WMnYRbO$_6$ (P2$_1$)
functional: r²SCAN+U
distance to the next valence band of its spin: 0.00 eV

Sn$_4$Pd$_2$Rh$_2$La$_3$ (Immm)
functional: r²SCAN
plasma frequency: 2.78 eV
rms Fermi velocity: 3.79 ×10⁵ m/s
resistivity times mean free path: 25.5 ×10⁻¹⁶ Ω m²
lowest plasma frequency: 2.42 eV
highest plasma frequency: 3.32 eV
resistivity times mean free path along best axis: 17.1 ×10⁻¹⁶ Ω m²

Bi$_8$Sn$_3$ (P$\bar{1}$)
functional: r²SCAN+rVV10
volume: 31.6 Å³ per atom

K2TlPu3O12 (R-3m)
functional: r²SCAN+U
other spins edge below the valence band top: 0.06 eV
other spins edge above the conduction band bottom: 0.11 eV

Sn$_2$Ga$_3$Fe$_5$ (Cmcm)
functional: r²SCAN
electrons per atom (filled shells, Fe 3d): 6.8
band centre from the Fermi level (filled shells, Fe 3d): -2.75 eV
electrons per atom (filled shells, Ga 4s): 1.2
band centre from the Fermi level (filled shells, Ga 4s): -6.84 eV
electrons per atom (filled shells, Ga 4p): 2.3
band centre from the Fermi level (filled shells, Ga 4p): -3.83 eV

AlCa$_2$Ba (P4/mmm)
functional: r²SCAN
interband ε2 (0.5 eV): 33
interband ε2 (0.75 eV): 47
interband ε2 (1 eV): 24
interband ε2 (1.25 eV): 19
interband ε2 (1.5 eV): 15
interband ε2 (2 eV): 9.9

Au2Se (Pn-3m)
functional: r²SCAN+rVV10
electrons per atom (filled shells, Au 5d): 9.6
band centre from the valence band top (filled shells, Au 5d): -2.21 eV
electrons per atom (filled shells, Se 4p): 4.5
band centre from the valence band top (filled shells, Se 4p): -3.30 eV

RuMg$_2$La$_4$Sr$_2$O$_{12}$ (I4/mmm)
functional: r²SCAN
elastic constant (C11): 291 GPa
elastic constant (C12): 46.1 GPa
elastic constant (C13): 91.6 GPa
elastic constant (C33): 271 GPa
elastic constant (C44): 74.7 GPa
elastic constant (C66): 71.7 GPa

Ti6VSb (Amm2)
functional: r²SCAN
mean Bader basin volume (Ti): 15.0 Å³
mean Bader basin volume (V): 21.2 Å³
mean Bader basin volume (Sb): 28.9 Å³

Cu$_2$Ca$_3$ (Cmc2$_1$)
functional: r²SCAN+rVV10
resistivity times mean free path along worst axis: 23.5 ×10⁻¹⁶ Ω m²

Ga$_5$Au$_3$Ba$_2$ (Ibam)
functional: r²SCAN
formation energy: -0.60 eV per atom

Ti2CoCu (P4/mmm)
functional: r²SCAN
electrons per atom (filled shells, Ti 3d): 3.0
band centre from the Fermi level (filled shells, Ti 3d): -2.02 eV
electrons per atom (filled shells, Co 3d): 7.7
band centre from the Fermi level (filled shells, Co 3d): -2.68 eV
electrons per atom (filled shells, Cu 3d): 9.6
band centre from the Fermi level (filled shells, Cu 3d): -3.66 eV

CuC$_4$NH$_3$I (P$\bar{1}$)
functional: r²SCAN+rVV10
electron effective mass: 3.90 electron masses

LaSc2O2N (P-3m1)
functional: r²SCAN
elastic constant (C11): 341 GPa
elastic constant (C12): 81.8 GPa
elastic constant (C13): 98.2 GPa
elastic constant (C33): 294 GPa
elastic constant (C44): 124 GPa
elastic constant (C14): 0.2 GPa

In$_2$NaCs$_3$Br$_6$ (C2/m)
functional: r²SCAN+rVV10
electrons per atom (filled shells, Cs 5p): 6.0
band centre from the valence band top (filled shells, Cs 5p): -7.90 eV
electrons per atom (filled shells, In 5s): 1.9
band centre from the valence band top (filled shells, In 5s): -2.34 eV
electrons per atom (filled shells, In 5p): 0.8
electrons per atom (filled shells, Br 4p): 5.6

SnCl$_4$·3H$_2$O (P2$_1$/c)
functional: r²SCAN+rVV10
electrons per atom (filled shells, H 1s): 0.4
band centre from the valence band top (filled shells, H 1s): -6.94 eV
electrons per atom (filled shells, Cl 3p): 5.4
band centre from the valence band top (filled shells, Cl 3p): -0.96 eV

CaCo6Ga6 (Immm)
functional: r²SCAN
mean Bader charge (Ca): 1.33 e
mean Bader charge (Co): -0.19 e
mean Bader charge (Ga): -0.03 e

Mo3NiB3 (Cmcm)
functional: r²SCAN
permittivity at 633 nm (ε1): 2.2
permittivity at 633 nm (ε2): 29

Cd$_2$Hg (I4/mmm)
functional: r²SCAN
states at Fermi level with spin-orbit coupling: 0.28 per eV per atom

Al$_2$Pt$_4$ScY (P$\bar{6}$m2)
functional: r²SCAN
states at the Fermi level: 0.49 per eV per atom

Ra6Ru3O12Cl2 (P-3m1)
functional: r²SCAN
electrons per atom (filled shells, Ru 4d): 5.7
band centre from the valence band top (filled shells, Ru 4d): -4.38 eV
electrons per atom (filled shells, O 2p): 5.1
band centre from the valence band top (filled shells, O 2p): -3.36 eV
electrons per atom (filled shells, Cl 3p): 5.8
band centre from the valence band top (filled shells, Cl 3p): -3.71 eV

Be$_2$BO$_3$Cl (R$\bar{3}$c)
functional: r²SCAN
electrons per atom (filled shells, B 2p): 1.0
band centre from the valence band top (filled shells, B 2p): -5.32 eV
electrons per atom (filled shells, O 2p): 5.0
band centre from the valence band top (filled shells, O 2p): -4.06 eV
electrons per atom (filled shells, Cl 3p): 5.4
band centre from the valence band top (filled shells, Cl 3p): -0.88 eV

Ti3Pt2In3 (P-62m)
functional: r²SCAN
volume: 18.1 Å³ per atom

ZnSr$_2$Ge$_3$ (P6$_3$/mmc)
functional: r²SCAN
states at the Fermi level per eV per atom of its element (Sr 4d): 0.067
states at the Fermi level per eV per atom of its element (Zn 3d): 0.006
states at the Fermi level per eV per atom of its element (Ge 4s): 0.020
states at the Fermi level per eV per atom of its element (Ge 4p): 0.11